{"compound": "monoclinic FrCl5", "space_group": "C2/m", "method": "r2SCAN+rVV10", "formation energy [eV/atom]": -0.95}
{"compound": "rhombohedral Ca2Mn2Ni15", "space_group": "R-3m", "method": "r²SCAN", "magnetisation [T]": 0.79, "spin polarisation at Fermi level [%]": -67}
{"compound": "cubic Cs2LaGaCl6", "space_group": "Fm-3m", "method": "HSE", "theoretical band gap [eV]": 4.16}
{"compound": "SrDySi4N7", "space_group": "P63mc", "method": "r²SCAN", "volume [Å³/atom]": 11.8}
{"compound": "orthorhombic CaYCu4", "space_group": "Immm", "method": "r²SCAN", "states at the Fermi level [per eV per atom]": 0.58}
{"compound": "monoclinic Ba2In2Sn2P", "space_group": "C2/m", "method": "r²SCAN", "states at Fermi level with spin-orbit coupling [per eV per atom]": 0.22}
{"compound": "rhombohedral rubidium hexafluoroarsenate (RbAsF6)", "space_group": "R-3m", "method": "r2SCAN+SOC", "valence spin splitting [meV]": 0.00, "valence spin splitting coefficient α [eV Å]": 0.00, "conduction spin splitting [meV]": 0.00, "conduction spin splitting coefficient α [eV Å]": 0.00}
{"compound": "Mg2TeSe", "space_group": "R3m", "method": "r2SCAN+rVV10", "elastic constant (C11) [GPa]": 68.1, "elastic constant (C12) [GPa]": 32.8, "elastic constant (C13) [GPa]": 29.0, "elastic constant (C33) [GPa]": 73.7, "elastic constant (C44) [GPa]": 12.7, "elastic constant (C14) [GPa]": -6.2}
{"compound": "monoclinic Tl2Ni2US4", "space_group": "C2/m", "method": "HSE", "theoretical band gap [eV]": 1.35}
{"compound": "trigonal Pd3Pt4Ag2", "space_group": "P3m1", "method": "r²SCAN", "mean Bader basin volume (Pd) [Å³]": 14.9, "mean Bader basin volume (Pt) [Å³]": 16.5, "mean Bader basin volume (Ag) [Å³]": 15.3}
{"compound": "monoclinic C13H15ClN2O", "space_group": "P2_1", "method": "r2SCAN+rVV10", "electrons per atom (filled shells, C 2p)": 2.8, "band centre from the valence band top (filled shells, C 2p) [eV]": -5.37, "electrons per atom (filled shells, H 1s)": 0.7, "band centre from the valence band top (filled shells, H 1s) [eV]": -5.97, "electrons per atom (filled shells, O 2p)": 4.8, "band centre from the valence band top (filled shells, O 2p) [eV]": -3.92}
{"compound": "triclinic KNb2Cl11", "space_group": "P-1", "method": "r2SCAN+rVV10", "gap slope with pressure [meV/GPa]": -62.1, "theoretical gap slope with log volume [eV]": 0.80, "theoretical least direct gap slope with log volume [eV]": 0.80, "hydrostatic bulk modulus [GPa]": 12.9}
{"compound": "monoclinic C12H20MnN6O8S2", "space_group": "C2/m", "method": "r2SCAN+rVV10", "volume [Å³/atom]": 10.4}
{"compound": "monoclinic Ba4AsPBr2", "space_group": "P2/m", "method": "r2SCAN+rVV10", "nearest neighbours (Ba–P) [Å]": 3.19, "nearest neighbours (Ba–As) [Å]": 3.22, "nearest neighbours (Ba–Br) [Å]": 3.48}
{"compound": "tetragonal Fr2MgH4", "space_group": "I4/mmm", "method": "r²SCAN", "mean Bader charge (Fr) [e]": 0.76, "mean Bader charge (Mg) [e]": 1.64, "mean Bader charge (H) [e]": -0.79}
{"compound": "orthorhombic Ca2Ni2In", "space_group": "Immm", "method": "r²SCAN", "nearest neighbours (Ni–Ni) [Å]": 2.41, "nearest neighbours (Ni–In) [Å]": 2.64, "nearest neighbours (Ca–Ni) [Å]": 3.02}